Simulation summary

At the r2SCAN meta-GGA level, Bi3Sc6Ca (No. 99) shows a density ρ of 5.77 g cm⁻³, an energy above the convex hull of competing phases of 170 meV per atom, a crystal binding energy relative to isolated atoms of 3.78 eV/atom and an electronic DOS g(E_F) of 0.62 per eV per atom.
According to r2SCAN meta-GGA, Ta7C3 (No. 164) has a density ρ of 15.07 g cm⁻³, an energy above the convex hull of competing phases of 84 meV per atom, a crystal binding energy relative to isolated atoms of 8.40 eV/atom and an electronic DOS g(E_F) of 0.32 per eV per atom.
At the r2SCAN meta-GGA level, Ta2InBiY2O12 (No. 13) shows a density ρ of 7.72 g cm⁻³ and a crystal binding energy relative to isolated atoms of 6.29 eV/atom.
According to r2SCAN meta-GGA, MnHf3N4 (Pm-3m) has a density ρ of 11.80 g cm⁻³, an energy above the convex hull of competing phases of 6 meV per atom, a crystal binding energy relative to isolated atoms of 6.82 eV/atom and an electronic DOS g(E_F) of 0.16 per eV per atom.
According to GGA-PBEsol, LiHf3Re2 (P-3m1) has a density ρ of 14.85 g cm⁻³, an energy above the convex hull of competing phases of 22 meV per atom and an electronic DOS g(E_F) of 0.62 per eV per atom.
At the r2SCAN meta-GGA level, Hg3Ti3B4 (No. 164) shows a density ρ of 9.93 g cm⁻³, an energy above the convex hull of competing phases of 31 meV per atom, a crystal binding energy relative to isolated atoms of 4.68 eV/atom and an electronic DOS g(E_F) of 0.27 per eV per atom.
According to r2SCAN meta-GGA, CoRu7 (P-6m2) has a density ρ of 12.07 g cm⁻³, an energy above the convex hull of competing phases of 77 meV per atom, a crystal binding energy relative to isolated atoms of 6.02 eV/atom and an electronic DOS g(E_F) of 0.98 per eV per atom.
According to r2SCAN meta-GGA, Hf2ScBiO8 (No. 3) has a density ρ of 8.22 g cm⁻³, an energy above the convex hull of competing phases of 35 meV per atom and a crystal binding energy relative to isolated atoms of 6.43 eV/atom.
According to r2SCAN+rVV10, Ga3TlO6 (No. 33) has a density ρ of 7.55 g cm⁻³, an energy above the convex hull of competing phases of 32 meV per atom and a crystal binding energy relative to isolated atoms of 4.64 eV/atom.
According to r2SCAN meta-GGA, Al3CuNi (No. 156) has a density ρ of 4.82 g cm⁻³, an energy above the convex hull of competing phases of -10 meV per atom, a crystal binding energy relative to isolated atoms of 4.32 eV/atom and an electronic DOS g(E_F) of 0.19 per eV per atom.
According to r2SCAN meta-GGA, LiPt2AlO6 (R3) has a density ρ of 8.61 g cm⁻³ and a crystal binding energy relative to isolated atoms of 4.84 eV/atom.
At the r2SCAN meta-GGA level, ReW9 (No. 166) shows a density ρ of 19.36 g cm⁻³, an energy above the convex hull of competing phases of 16 meV per atom, a crystal binding energy relative to isolated atoms of 7.91 eV/atom and an electronic DOS g(E_F) of 0.52 per eV per atom.
At the r2SCAN meta-GGA level, GaIr4Pr (No. 51) shows a density ρ of 15.45 g cm⁻³, an energy above the convex hull of competing phases of -10 meV per atom and an electronic DOS g(E_F) of 0.65 per eV per atom.
At the r2SCAN meta-GGA level, MnSc3N4 (Pm-3m) shows a density ρ of 4.67 g cm⁻³, an energy above the convex hull of competing phases of 34 meV per atom, a crystal binding energy relative to isolated atoms of 6.06 eV/atom and an electronic DOS g(E_F) of 0.09 per eV per atom.
At the r2SCAN+rVV10 level, Tl3Ga5O12 (Pc) shows a density ρ of 8.11 g cm⁻³, an energy above the convex hull of competing phases of 49 meV per atom and a crystal binding energy relative to isolated atoms of 4.43 eV/atom.
At the r2SCAN meta-GGA level, BeGeN2 (No. 33) shows a density ρ of 4.93 g cm⁻³, an energy above the convex hull of competing phases of -165 meV per atom and a crystal binding energy relative to isolated atoms of 5.05 eV/atom.
At the r2SCAN meta-GGA level, TaOs4Al3 (Im-3m) shows a density ρ of 14.99 g cm⁻³, an energy above the convex hull of competing phases of 49 meV per atom, a crystal binding energy relative to isolated atoms of 6.92 eV/atom and an electronic DOS g(E_F) of 0.60 per eV per atom.
At the r2SCAN meta-GGA level, Ti7C3 (No. 166) shows a density ρ of 4.50 g cm⁻³, an energy above the convex hull of competing phases of 37 meV per atom, a crystal binding energy relative to isolated atoms of 6.20 eV/atom and an electronic DOS g(E_F) of 0.61 per eV per atom.
According to r2SCAN meta-GGA, TiHfBa2O6 (No. 225) has a density ρ of 7.29 g cm⁻³, an energy above the convex hull of competing phases of 5 meV per atom and a crystal binding energy relative to isolated atoms of 6.74 eV/atom.
At the r2SCAN meta-GGA level, InTlTeO6 (No. 150) shows a density ρ of 7.78 g cm⁻³, an energy above the convex hull of competing phases of 24 meV per atom and a crystal binding energy relative to isolated atoms of 3.89 eV/atom.
According to r2SCAN meta-GGA, VMgO2 (No. 141) has a density ρ of 4.63 g cm⁻³, an energy above the convex hull of competing phases of 32 meV per atom and a crystal binding energy relative to isolated atoms of 5.60 eV/atom.
At the r2SCAN meta-GGA level, DyTcB2 (Pnma) shows a density ρ of 9.32 g cm⁻³, an energy above the convex hull of competing phases of -41 meV per atom and an electronic DOS g(E_F) of 0.10 per eV per atom.
According to r2SCAN meta-GGA, HfB (No. 63) has a density ρ of 12.19 g cm⁻³, an energy above the convex hull of competing phases of 21 meV per atom, a crystal binding energy relative to isolated atoms of 7.09 eV/atom and an electronic DOS g(E_F) of 0.39 per eV per atom. In experiments on HfB (phase not stated), the density is 12.8 g/cm³.
At the r2SCAN meta-GGA level, Ti2NiTe6 (No. 164) shows a density ρ of 6.30 g cm⁻³, an energy above the convex hull of competing phases of 7 meV per atom, a crystal binding energy relative to isolated atoms of 3.69 eV/atom and an electronic DOS g(E_F) of 0.48 per eV per atom.